{"formula": "gaseous C2H3F⁺", "case": "doublet, cation of: fluoroethylene", "xc": "ωB97X-D3(BJ)", "Hirshfeld charge of the CH2 group [e]": 0.46, "Hirshfeld charge of the CH group [e]": 0.44, "q_Hirshfeld(F) [e]": 0.10, "unpaired spin population on the CH2 group from Hirshfeld analysis": 0.56, "unpaired spin population on the CH group from Hirshfeld analysis": 0.32, "Hirshfeld atomic spin population of fluorine": 0.13}
{"formula": "gaseous CF3CF=CH2⁺", "case": "doublet, cation of: 2,3,3,3-tetrafluoropropene", "xc": "ωB97X-D3(BJ)", "Hirshfeld charge of the CH2 group [e]": 0.46, "min. Hirshfeld charge, single C atom (no C–H bond) [e]": 0.23, "maximum partial charge (Hirshfeld) on one C with no bonded H neighbors [e]": 0.25, "lowest Hirshfeld partial charge on any F atom [e]": -0.02, "highest net charge on an individual fluorine atom from Hirshfeld population analysis [e]": 0.11, "unpaired spin population on the CH2 group from Hirshfeld analysis": 0.54}